Calculated properties

[r²SCAN on HSE06 geometries] 3C-SiC (F-43m), point defect Rh_Si, 3C polytype, charge 0, spin 1/2, about C3v symmetry, nucleus: C with 4 Si at 1.88 to 1.89 Å, 4.76 Å from the atom with the most spin, mean of 3 alike: N↑ − N↓ in the atom's Voronoi cell = 0.015 electrons
[HSE06] monoclinic HfO2 (P21/c), Nb on Hf's site next to Sr on Hf's site, charge -2, spin 1/2, about C1 symmetry, nucleus: Hf with 7 O at 2.05 to 2.24 Å, 3.39 Å from the atom with the most spin: N↑ − N↓ in the atom's Voronoi cell = 0.005 electrons, d-projected spin magnetization within the atom's PAW sphere = 0.004 electrons
[DD-PBE0 on HSE06 geometries] diamond-cubic Ge (Fd-3m), Ga_Ge–S_Ge complex, at the measured lattice, charge 0, spin 1/2, about C3v symmetry, nucleus: Ge with 4 Ge at 2.45 to 2.46 Å, 3.94 Å from the atom with the most spin, mean of 6 alike (remark: the cell is far too small for this state; sensitive to the k-mesh): N↑ − N↓ in the atom's Voronoi cell = 0.015 electrons
[HSE06] zinc-blende GaP, point defect Cr_Ga, charge -2, spin 5/2, about Td symmetry, nucleus: P with 4 Ga at 2.35 to 2.36 Å, 9.74 Å from the atom with the most spin, mean of 12 alike: N↑ − N↓ in the atom's Voronoi cell = 0.002 electrons
[DD-PBE0 on HSE06 geometries] A-type La2O3, Y_La–O_i complex, charge -1, spin 1/2, about Cs symmetry, nucleus: La with 7 O at 2.38 to 2.84 Å, 3.55 Å from the atom with the most spin, mean of 2 alike (remark: this charge is never the stable one): N↑ − N↓ in the atom's Voronoi cell = -0.003 electrons
[PBEsol on HSE06 geometries] wurtzite AlN (P63mc), Si_Al–Zr_Al complex, charge +1, spin 1/2, about C1 symmetry, nucleus: Al with 4 N at 1.86 to 1.95 Å, 3.27 Å from the atom with the most spin: N↑ − N↓ in the atom's Voronoi cell = 0.014 electrons
[DD-PBE0 on HSE06 geometries] HfZrO4 (Pc), Sr on Hf's site next to W on Hf's site, polar orthorhombic phase, Hf and Zr in alternate (001) planes, charge -2, spin 1, about C1 symmetry, nucleus: Zr with 7 O at 2.04 to 2.25 Å, 3.43 Å from the atom with the most spin: N↑ − N↓ in the atom's Voronoi cell = 0.005 electrons
[r²SCAN on HSE06 geometries] zinc-blende InP (F-43m), Sn on In's site next to a vacancy of P, charge +1, spin 1/2, about Cs symmetry, nucleus: In with 3 P at 2.55 to 2.58 Å, with the most spin, mean of 2 alike (remark: this charge is never the stable one): N↑ − N↓ in the atom's Voronoi cell = 0.173 electrons
[HSE06] alpha-quartz GeO2 (P3121), Y on Ge's site, charge +2, spin 3/2, about C1 symmetry, nucleus: Y with 7 O at 1.98 to 2.81 Å, part of the defect, 3.3 Å from the atom with the most spin (remark: a lower, rearranged state exists; a state with opposed spins is lower; the ground state is unsure): N↑ − N↓ in the atom's Voronoi cell = -0.014 electrons, site-projected net spin of s character (PAW sphere) = -0.003 electrons, p-projected spin magnetization within the atom's PAW sphere = -0.006 electrons, d-projected spin magnetization within the atom's PAW sphere = -0.018 electrons, f-orbital spin population in the atom's PAW sphere = 0.001 electrons
[r²SCAN on HSE06 geometries] α-quartz SiO2, Al_Si–Ga_Si complex, charge -1, spin 1/2, about C1 symmetry, nucleus: Si with 4 O at 1.58 to 1.62 Å, 3.4 Å from the atom with the most spin: N↑ − N↓ in the atom's Voronoi cell = 0.000 electrons
[HSE06] diamond cubic Si (Fd-3m), Au on Si's site next to Sn on Si's site, charge 0, spin 1/2, about Cs symmetry, nucleus: Si with 3 Si at 2.32 to 2.36 Å and 1 Au at 2.36 Å, 4.13 Å from the atom with the most spin: N↑ − N↓ in the atom's Voronoi cell = -0.004 electrons, site-projected net spin of s character (PAW sphere) = -0.003 electrons, p-projected spin magnetization within the atom's PAW sphere = -0.009 electrons, d-projected spin magnetization within the atom's PAW sphere = 0.005 electrons
[PBEsol on HSE06 geometries] zircon-type HfSiO4, point defect Cu_Hf, charge 0, spin 3/2, about Cs symmetry, nucleus: Hf with 8 O at 2.08 to 2.27 Å, 3.85 Å from the atom with the most spin (remark: a lower, rearranged state exists; the ground state is unsure): N↑ − N↓ in the atom's Voronoi cell = -0.005 electrons
[HSE06] rutile SnO2 (P42/mnm), N_O–Zn_Sn complex, charge +2, spin 1/2, about C1 symmetry, nucleus: Sn with 6 O at 2.03 to 2.21 Å, 3.06 Å from the atom with the most spin: N↑ − N↓ in the atom's Voronoi cell = 0.009 electrons, site-projected net spin of s character (PAW sphere) = 0.005 electrons, p-projected spin magnetization within the atom's PAW sphere = 0.005 electrons, d-projected spin magnetization within the atom's PAW sphere = 0.003 electrons
[HSE06] wurtzite GaN (P63mc), Ca_Ga–Mg_Ga complex, charge 0, spin 1, about C1 symmetry, nucleus: Ga with 4 N at 1.92 to 1.95 Å, 1.93 Å from the atom with the most spin: N↑ − N↓ in the atom's Voronoi cell = -0.007 electrons, site-projected net spin of s character (PAW sphere) = -0.006 electrons, p-projected spin magnetization within the atom's PAW sphere = -0.012 electrons, d-projected spin magnetization within the atom's PAW sphere = 0.009 electrons
[PBEsol on HSE06 geometries] β-Si3N4 (P63/m), Cd on Si's site, charge 0, spin 1, about Cs symmetry, nucleus: Cd with 4 N at 2.03 to 2.13 Å, part of the defect, 2.1 Å from the atom with the most spin: N↑ − N↓ in the atom's Voronoi cell = 0.042 electrons
[r²SCAN on HSE06 geometries] zinc-blende SiGe, F_i–O_i complex, an ordered alloy, charge 0, spin 1/2, about Cs symmetry, nucleus: Ge with 3 Si at 2.38 to 2.40 Å and 1 O at 2.61 Å, with the most spin (remark: this charge is never the stable one; sensitive to the k-mesh): N↑ − N↓ in the atom's Voronoi cell = 0.327 electrons
[r²SCAN on HSE06 geometries] zinc-blende GaAs (F-43m), Si on Ga's site next to interstitial H, charge +1, spin 1/2, about C3v symmetry, nucleus: Ga with 4 As at 2.44 to 2.46 Å, 6.8 Å from the atom with the most spin, mean of 3 alike (remark: this charge is never the stable one): N↑ − N↓ in the atom's Voronoi cell = 0.008 electrons
[PBEsol on HSE06 geometries] tetragonal SrTiO3 (I4/mcm), Ag on Ti's site, charge -1, spin 1, about C1 symmetry, nucleus: Ti with 6 O at 1.88 to 2.05 Å, 3.93 Å from the atom with the most spin, mean of 2 alike (remark: some of the distortion may be the host's own): N↑ − N↓ in the atom's Voronoi cell = 0.023 electrons
[r²SCAN on HSE06 geometries] diamond (C), point defect Ni_C, charge -2, spin 1, about C3v symmetry, nucleus: C with 4 C at 1.53 to 1.55 Å, 3.92 Å from the atom with the most spin, mean of 6 alike: N↑ − N↓ in the atom's Voronoi cell = 0.022 electrons
[PBEsol on HSE06 geometries] ZrSiO4 (I41/amd), point defect V_Zr, charge -1, spin 1/2, about C1 symmetry, nucleus: Si with 4 O at 1.63 Å, 3.47 Å from the atom with the most spin (remark: this charge is never the stable one; the state is in doubt): N↑ − N↓ in the atom's Voronoi cell = 0.000 electrons